Task: estimate the r²SCAN result for cubic LaMnO3.
Answer: volumetric mass density 6.78 g/cm^3, ΔE vs. competing phases 43 meV per atom, cohesion energy 6.10 eV per atom and total DOS at the Fermi energy 0.10 per eV per atom
Experimentally, LaMnO3 (Pnma) has a density of 6.57 g/cm³. Experimentally, LaMnO3 (perovskite, Pnma) has a cohesive energy of 6.084 eV per atom.

Task: estimate the r2SCAN+U+rVV10 result for CoOF [No. 8].
Answer: maximum atomic magnetic moment μ_max 2.82 μB, magnetisation μ0M 0.00 T and ferromagnetic stabilization energy relative to the lowest competing magnetic order -158 meV per magnetic atom